Relaxed structures from a DFT study of interstitial Ni at the As core of the perfect 60° dislocation in GaAs (F-43m)

They can include metastable forms and reference structures, such as a clean host or a free molecule. Learned potentials proposed many of the starting structures, and made any amorphous part.

The defect in the dipole's cell (As288Ga288Ni, charge +1, net moment 1 μB), relaxed in r2SCAN:
577
Lattice="18.9511 -19.7375 -0.8986 22.6495 19.7375 0.508 0 0 16.0337" pbc="T T T"
As 24.822 -0.436 -0.229
As 23.015 -3.708 0.01
Ga 18.347 -2.864 -0.006
Ga 25.323 -2.871 0.014
Ga 23.183 -6.171 0.139
As 16.093 -3.712 0.084
As 20.646 -16.86 0.211
Ga 23.025 -16.024 0.207
As 23.191 -13.557 0.236
As 25.608 -10.273 0.229
Ga 20.933 -9.453 0.22
As 20.874 -6.991 0.159
As 27.959 -6.921 0.205
Ga 16.332 -6.128 0.189
As 30.337 -3.437 0.188
Ga 16.126 -16.045 0.269
As 16.28 -13.591 0.327
Ga 25.554 -12.764 0.251
Ga 18.583 -12.746 0.265
As 18.628 -10.288 0.265
Ga 27.955 -9.44 0.269
Ga 30.301 -5.993 0.272
Ga 14.099 -9.531 0.389
As 14.09 -7.1 0.418
Ga 11.642 -3.014 0.422
As 11.138 -0.639 0.386
As 11.789 -10.29 0.505
Ga 32.876 -2.743 0.495
Ni 11.728 -7.062 0.57
Ga 9.396 -6.313 0.6
As 7.134 -7.069 0.743
As 40.426 -0.439 0.665
As 33.502 -0.322 0.739
Ga 35.913 0.439 0.694
As 9.455 -3.949 0.763
As 36.464 2.861 0.838
Ga 5.162 -2.85 0.882
Ga 1.196 0.442 1.05
Ga 32.14 3.96 1.008
Ga 34.447 7.03 0.958
As 5.707 -0.435 1.076
Ga 8.129 0.345 1.068
As 8.822 2.752 1.139
As 29.903 3.106 1.145
As 32.133 6.35 1.061
As 11.316 6.006 1.25
Ga 27.561 7.067 1.241
Ga 29.814 10.258 1.165
Ga 11.358 3.458 1.265
Ga 13.653 6.925 1.326
As 13.659 9.446 1.274
As 27.52 9.489 1.259
Ga 16.004 10.271 1.349
Ga 25.331 13.591 1.343
Ga 25.446 3.739 1.413
As 18.409 6.156 1.408
As 25.313 6.184 1.354
Ga 20.715 6.983 1.404
As 20.672 9.444 1.377
Ga 22.976 10.281 1.352
As 23.03 12.737 1.382
As 16.065 12.759 1.355
Ga 18.425 13.555 1.398
As 25.5 16.043 1.423
As 14.449 -0.521 1.544
As 16.257 2.844 1.462
As 23.211 2.858 1.505
Ga 18.56 3.692 1.492
As 18.621 16.019 1.46
Ga 20.995 16.862 1.468
As 21.364 -0.44 1.75
Ga 16.683 0.4 1.668
Ga 23.621 0.42 1.732
As 28.273 -0.361 1.772
As 19.518 -3.713 2.021
Ga 21.798 -2.88 1.984
As 26.604 -3.658 2.062
Ga 14.941 -2.894 2.085
Ga 28.95 -2.774 2.121
Ga 30.269 0.898 2.066
Ga 19.538 -16.025 2.224
Ga 22.042 -12.734 2.24
As 22.095 -10.268 2.227
Ga 24.425 -9.453 2.223
As 17.408 -7.012 2.215
As 24.389 -6.977 2.159
Ga 19.698 -6.168 2.151
Ga 26.717 -6.137 2.185
As 17.203 -16.888 2.261
As 19.712 -13.565 2.263
As 29.119 -10.317 2.293
Ga 17.488 -9.464 2.27
As 31.477 -6.888 2.307
Ga 15.188 -12.754 2.351
As 15.211 -10.32 2.387
As 12.752 -3.798 2.425
Ga 10.632 -9.565 2.549
Ga 12.946 -6.185 2.471
Ga 33.855 -6.125 2.454
As 34.015 -3.64 2.506
As 10.604 -7.158 2.626
Ga 36.451 -2.866 2.571
As 36.97 -0.436 2.687
Ga 39.352 0.416 2.679
Ga 6.059 -6.198 2.77
Ga 8.441 -3.063 2.809
Ga 32.57 0.724 2.787
As 6.149 -3.769 2.864
Ga 35.464 3.778 2.862
As 35.542 6.202 2.943
As 2.269 -0.414 3.048
As 33.173 3.079 2.982
As 9.044 -0.704 3.1
Ga 4.645 0.44 3.079
As 5.204 2.866 3.108
Ga 7.651 3.626 3.139
Ga 30.994 7.096 3.09
As 30.955 9.499 3.15
Ga 28.761 3.896 3.168
As 7.76 6.116 3.162
As 28.715 6.303 3.228
Ga 10.14 6.892 3.233
As 12.67 2.717 3.308
As 24.114 9.454 3.349
Ga 12.489 10.319 3.258
Ga 26.393 10.304 3.281
As 26.419 12.741 3.333
Ga 13.149 0.252 3.428
As 26.597 2.909 3.423
Ga 14.992 3.644 3.424
As 14.881 6.127 3.354
As 21.884 6.159 3.413
Ga 17.209 6.968 3.398
Ga 24.162 7.005 3.362
As 17.182 9.445 3.362
Ga 19.511 10.263 3.381
As 19.574 12.728 3.399
Ga 21.901 13.564 3.396
Ga 24.428 16.891 3.444
As 19.768 2.859 3.521
Ga 22.042 3.704 3.493
As 22.096 16.021 3.462
As 17.9 -0.441 3.719
Ga 20.162 0.414 3.713
Ga 27.044 0.494 3.724
As 24.823 -0.435 3.78
As 23.015 -3.707 4.018
Ga 18.342 -2.874 4.006
Ga 25.322 -2.871 4.022
Ga 23.18 -6.17 4.144
As 16.103 -3.747 4.096
As 20.646 -16.86 4.22
Ga 23.025 -16.024 4.216
As 23.191 -13.557 4.244
As 25.608 -10.273 4.238
Ga 20.93 -9.452 4.228
As 20.869 -6.991 4.165
As 27.958 -6.921 4.213
Ga 16.271 -6.186 4.227
As 30.337 -3.437 4.197
Ga 16.127 -16.046 4.28
As 16.282 -13.592 4.341
Ga 25.554 -12.763 4.26
Ga 18.582 -12.742 4.273
As 18.625 -10.284 4.273
Ga 27.955 -9.439 4.278
Ga 30.301 -5.993 4.28
Ga 14.07 -9.498 4.393
As 14.016 -7.071 4.429
As 11.134 -0.613 4.398
As 11.789 -10.307 4.528
Ga 11.643 -2.983 4.455
Ga 32.876 -2.743 4.503
As 7.158 -7.052 4.736
Ga 9.453 -6.323 4.666
As 40.426 -0.439 4.674
As 33.502 -0.322 4.748
Ga 35.913 0.439 4.703
As 9.467 -3.951 4.763
As 36.463 2.862 4.847
Ga 5.16 -2.85 4.895
Ga 32.139 3.96 5.018
Ga 34.447 7.023 4.971
As 5.703 -0.436 5.087
Ga 8.125 0.344 5.083
Ga 1.196 0.442 5.059
As 8.821 2.752 5.149
As 32.132 6.35 5.071
As 29.903 3.106 5.154
Ga 29.814 10.274 5.178
Ga 11.358 3.457 5.275
As 11.316 6.006 5.259
Ga 13.653 6.926 5.335
Ga 27.562 7.072 5.25
As 13.659 9.446 5.283
As 27.522 9.494 5.268
Ga 25.447 3.741 5.422
As 18.407 6.153 5.416
As 25.315 6.186 5.362
Ga 20.713 6.982 5.412
As 20.671 9.443 5.385
Ga 16.004 10.271 5.357
Ga 22.974 10.28 5.361
As 23.026 12.736 5.392
As 16.066 12.759 5.363
Ga 18.426 13.555 5.407
Ga 25.326 13.591 5.355
As 25.498 16.042 5.434
As 16.255 2.839 5.471
As 23.212 2.86 5.513
Ga 18.558 3.689 5.5
As 18.622 16.018 5.468
Ga 20.995 16.861 5.477
As 14.447 -0.537 5.553
Ga 16.677 0.392 5.676
Ga 23.622 0.421 5.74
As 21.365 -0.439 5.758
As 28.273 -0.361 5.781
As 19.521 -3.713 6.032
Ga 21.798 -2.879 5.993
As 26.604 -3.658 6.07
Ga 14.937 -2.918 6.083
Ga 28.95 -2.774 6.129
Ga 30.269 0.898 6.076
Ga 19.538 -16.023 6.231
Ga 22.041 -12.733 6.249
As 22.094 -10.267 6.235
Ga 24.424 -9.451 6.231
As 17.422 -7.013 6.23
As 24.386 -6.976 6.166
Ga 19.701 -6.167 6.163
Ga 26.716 -6.137 6.192
As 17.204 -16.889 6.27
As 19.712 -13.563 6.27
As 29.119 -10.317 6.301
Ga 17.486 -9.46 6.281
As 31.477 -6.888 6.315
Ga 15.184 -12.736 6.355
As 15.202 -10.298 6.385
Ga 12.87 -6.253 6.441
As 12.754 -3.843 6.419
Ga 10.635 -9.529 6.547
Ga 33.855 -6.125 6.463
As 34.015 -3.64 6.514
As 10.619 -7.127 6.603
Ga 36.451 -2.867 6.579
As 36.97 -0.437 6.695
Ga 39.352 0.416 6.688
Ga 6.07 -6.204 6.771
Ga 8.451 -3.079 6.818
Ga 32.571 0.725 6.796
As 6.154 -3.773 6.87
Ga 35.465 3.779 6.872
As 33.173 3.08 6.99
As 35.543 6.203 6.955
As 9.045 -0.716 7.108
As 2.267 -0.414 7.058
Ga 4.643 0.44 7.089
As 5.204 2.866 7.117
Ga 7.65 3.627 7.147
Ga 30.996 7.108 7.098
Ga 28.762 3.901 7.176
As 7.76 6.117 7.17
As 28.718 6.308 7.236
Ga 10.14 6.893 7.242
As 30.964 9.512 7.157
As 12.669 2.71 7.316
Ga 12.489 10.319 7.266
Ga 26.393 10.305 7.289
As 26.425 12.741 7.339
Ga 13.146 0.243 7.434
As 26.599 2.912 7.431
Ga 14.99 3.64 7.431
As 14.88 6.125 7.363
As 21.884 6.159 7.421
Ga 17.208 6.967 7.407
Ga 24.162 7.006 7.37
As 17.181 9.444 7.37
As 24.114 9.455 7.357
Ga 19.51 10.262 7.39
As 19.573 12.728 7.409
Ga 21.901 13.563 7.407
As 19.768 2.859 7.529
Ga 22.042 3.704 7.501
As 22.096 16.021 7.472
Ga 24.428 16.891 7.454
As 17.9 -0.442 7.727
Ga 20.161 0.414 7.721
Ga 27.044 0.496 7.733
As 24.824 -0.434 7.788
As 23.016 -3.707 8.028
Ga 18.34 -2.874 8.014
Ga 25.323 -2.87 8.031
As 16.104 -3.75 8.101
As 20.646 -16.859 8.228
Ga 23.025 -16.023 8.225
As 25.608 -10.272 8.246
Ga 20.929 -9.451 8.236
As 20.873 -6.99 8.176
As 27.958 -6.92 8.221
Ga 16.272 -6.189 8.234
Ga 23.181 -6.17 8.155
As 30.337 -3.437 8.205
Ga 16.126 -16.041 8.285
As 16.279 -13.585 8.344
As 23.191 -13.557 8.252
Ga 25.554 -12.762 8.268
Ga 18.582 -12.742 8.281
As 18.624 -10.285 8.281
Ga 27.954 -9.439 8.286
Ga 30.301 -5.993 8.288
Ga 14.07 -9.482 8.404
As 14.019 -7.058 8.416
Ga 11.644 -3.009 8.44
As 11.138 -0.637 8.402
As 11.787 -10.291 8.526
Ga 32.876 -2.743 8.511
Ga 9.469 -6.365 8.627
As 7.162 -7.051 8.747
As 40.426 -0.441 8.683
Ga 35.913 0.438 8.71
As 9.472 -3.983 8.768
As 33.502 -0.322 8.756
Ga 5.166 -2.853 8.901
As 36.465 2.86 8.854
Ga 32.14 3.965 9.025
Ga 34.445 7.038 8.976
As 5.704 -0.438 9.094
Ga 8.126 0.343 9.086
Ga 1.195 0.443 9.067
As 32.133 6.354 9.077
As 8.821 2.751 9.156
As 29.904 3.108 9.162
Ga 29.811 10.278 9.182
Ga 11.357 3.457 9.28
As 11.316 6.005 9.266
Ga 13.653 6.925 9.343
Ga 27.562 7.072 9.258
As 13.659 9.446 9.291
As 27.522 9.493 9.276
Ga 25.446 3.741 9.429
As 18.407 6.153 9.424
As 25.314 6.186 9.37
Ga 20.713 6.982 9.42
As 20.672 9.443 9.394
Ga 16.004 10.27 9.366
Ga 22.975 10.28 9.369
As 23.032 12.737 9.401
As 16.065 12.758 9.372
Ga 18.425 13.554 9.416
Ga 25.335 13.59 9.362
As 25.502 16.042 9.442
As 16.255 2.838 9.478
As 23.212 2.859 9.521
Ga 18.557 3.688 9.508
As 18.621 16.018 9.477
Ga 20.994 16.861 9.486
As 14.446 -0.537 9.559
Ga 16.677 0.391 9.682
Ga 23.621 0.421 9.749
As 21.364 -0.44 9.766
As 28.274 -0.36 9.789
As 19.52 -3.714 10.039
Ga 21.797 -2.879 10.002
As 26.605 -3.657 10.079
Ga 14.935 -2.919 10.084
Ga 28.95 -2.773 10.137
Ga 30.269 0.9 10.083
Ga 19.538 -16.023 10.24
As 22.094 -10.267 10.243
Ga 24.425 -9.451 10.239
As 17.42 -7.013 10.239
As 24.39 -6.976 10.174
Ga 19.7 -6.168 10.172
Ga 26.718 -6.137 10.201
As 17.204 -16.888 10.275
As 19.712 -13.564 10.278
Ga 22.041 -12.733 10.257
As 29.119 -10.317 10.309
Ga 17.486 -9.46 10.29
As 31.476 -6.888 10.323
Ga 15.184 -12.736 10.362
As 15.202 -10.299 10.39
Ga 12.879 -6.258 10.435
As 12.754 -3.848 10.42
Ga 33.854 -6.125 10.471
As 34.014 -3.64 10.523
Ga 10.636 -9.532 10.553
As 10.626 -7.129 10.593
Ga 36.45 -2.866 10.587
As 36.97 -0.436 10.704
Ga 39.351 0.417 10.695
Ga 6.077 -6.205 10.776
Ga 8.459 -3.077 10.807
Ga 32.571 0.725 10.802
As 6.161 -3.774 10.879
Ga 35.466 3.779 10.876
As 33.174 3.08 10.996
As 35.544 6.202 10.954
As 9.051 -0.713 11.109
As 2.268 -0.414 11.066
Ga 4.644 0.44 11.096
As 5.204 2.866 11.125
Ga 30.996 7.108 11.105
Ga 7.651 3.627 11.154
Ga 28.762 3.901 11.184
As 7.76 6.116 11.178
As 28.718 6.309 11.244
Ga 10.14 6.892 11.249
As 30.965 9.511 11.161
As 12.67 2.714 11.323
Ga 12.489 10.319 11.274
Ga 26.394 10.304 11.296
Ga 13.147 0.248 11.437
As 26.598 2.912 11.439
Ga 14.991 3.641 11.439
As 14.881 6.125 11.371
As 21.884 6.159 11.429
Ga 17.209 6.967 11.415
Ga 24.162 7.005 11.378
As 17.182 9.444 11.379
As 24.114 9.455 11.366
Ga 19.511 10.263 11.398
As 19.574 12.728 11.417
As 26.431 12.74 11.351
Ga 21.903 13.563 11.414
As 19.767 2.858 11.537
Ga 22.041 3.703 11.509
As 22.096 16.021 11.48
Ga 24.429 16.891 11.461
As 17.899 -0.444 11.735
Ga 20.16 0.413 11.729
Ga 27.044 0.496 11.741
As 24.824 -0.434 11.796
As 23.016 -3.707 12.036
Ga 18.339 -2.875 12.02
Ga 25.323 -2.87 12.039
As 16.1 -3.751 12.106
As 20.646 -16.86 12.236
Ga 23.025 -16.023 12.232
Ga 20.932 -9.452 12.245
As 20.879 -6.991 12.181
As 27.958 -6.921 12.23
Ga 16.267 -6.189 12.239
Ga 23.186 -6.17 12.163
As 30.337 -3.437 12.213
Ga 16.126 -16.045 12.292
As 16.281 -13.59 12.348
As 23.19 -13.557 12.26
Ga 25.554 -12.763 12.276
Ga 18.583 -12.743 12.29
As 18.627 -10.285 12.288
As 25.608 -10.273 12.254
Ga 27.955 -9.439 12.294
Ga 30.301 -5.993 12.297
Ga 14.072 -9.495 12.411
As 14.01 -7.071 12.426
Ga 11.654 -2.999 12.435
As 11.141 -0.629 12.409
As 11.791 -10.309 12.524
Ga 32.876 -2.742 12.52
Ga 9.463 -6.305 12.566
As 40.426 -0.439 12.691
Ga 35.912 0.44 12.719
As 7.175 -7.052 12.76
As 9.473 -3.947 12.784
As 33.501 -0.321 12.764
Ga 5.166 -2.852 12.904
As 36.464 2.862 12.862
Ga 32.139 3.96 13.032
Ga 34.447 7.022 12.98
As 5.706 -0.437 13.101
Ga 8.128 0.342 13.089
Ga 1.195 0.443 13.075
As 32.132 6.349 13.084
As 8.821 2.751 13.163
As 29.903 3.104 13.169
Ga 29.817 10.274 13.186
Ga 11.357 3.456 13.289
As 11.316 6.005 13.275
Ga 27.563 7.073 13.265
As 13.659 9.446 13.3
As 27.524 9.495 13.284
Ga 25.447 3.741 13.437
As 18.407 6.153 13.433
As 25.315 6.187 13.378
Ga 13.653 6.925 13.351
Ga 20.713 6.982 13.429
As 20.672 9.443 13.402
Ga 16.004 10.271 13.374
Ga 22.975 10.28 13.378
As 23.031 12.737 13.409
As 16.065 12.758 13.38
Ga 18.425 13.555 13.423
Ga 25.333 13.591 13.369
As 25.502 16.042 13.449
As 16.254 2.838 13.487
As 23.212 2.86 13.529
Ga 18.558 3.688 13.516
As 18.621 16.018 13.485
Ga 20.994 16.862 13.493
As 14.443 -0.532 13.567
Ga 16.677 0.392 13.69
As 21.365 -0.439 13.774
As 28.273 -0.362 13.797
Ga 23.622 0.421 13.757
As 19.52 -3.713 14.047
Ga 21.798 -2.878 14.01
As 26.605 -3.658 14.087
Ga 14.93 -2.912 14.082
Ga 28.95 -2.774 14.146
Ga 30.269 0.897 14.092
Ga 19.538 -16.024 14.248
Ga 24.426 -9.452 14.248
As 17.432 -7.016 14.232
As 24.389 -6.977 14.184
Ga 19.712 -6.167 14.176
Ga 26.718 -6.138 14.21
As 17.203 -16.888 14.285
As 19.712 -13.565 14.287
Ga 22.041 -12.734 14.265
As 22.095 -10.268 14.252
As 29.119 -10.317 14.318
Ga 17.491 -9.467 14.3
As 31.477 -6.888 14.332
Ga 15.188 -12.75 14.367
As 15.211 -10.315 14.39
Ga 12.878 -6.247 14.433
As 12.746 -3.846 14.43
Ga 10.624 -9.57 14.542
Ga 33.855 -6.124 14.479
As 34.015 -3.64 14.531
As 10.55 -7.162 14.568
Ga 36.451 -2.866 14.595
As 36.969 -0.435 14.712
Ga 39.351 0.417 14.704
Ga 6.075 -6.201 14.782
Ga 8.445 -3.065 14.83
Ga 32.571 0.725 14.812
As 6.154 -3.772 14.887
Ga 35.465 3.779 14.887
As 33.173 3.08 15.005
As 35.543 6.202 14.966
As 9.049 -0.707 15.119
As 2.269 -0.414 15.073
Ga 4.646 0.441 15.103
As 5.204 2.866 15.133
Ga 30.99 7.089 15.113
Ga 7.651 3.626 15.162
Ga 28.759 3.893 15.191
As 7.76 6.116 15.186
As 30.951 9.491 15.17
As 12.668 2.712 15.333
As 28.712 6.299 15.252
Ga 10.14 6.892 15.258
Ga 12.489 10.319 15.283
Ga 26.395 10.304 15.304
As 26.595 2.908 15.448
Ga 14.991 3.64 15.448
As 14.88 6.125 15.379
As 21.885 6.16 15.438
Ga 17.209 6.967 15.423
Ga 24.163 7.006 15.386
As 17.182 9.444 15.387
As 24.115 9.455 15.374
Ga 19.511 10.263 15.406
As 19.573 12.728 15.425
As 26.429 12.741 15.356
Ga 21.901 13.564 15.421
Ga 13.144 0.246 15.451
As 19.769 2.861 15.546
Ga 22.043 3.705 15.518
As 22.096 16.022 15.487
Ga 24.429 16.892 15.468
As 17.902 -0.435 15.744
Ga 20.165 0.416 15.737
Ga 27.043 0.493 15.749
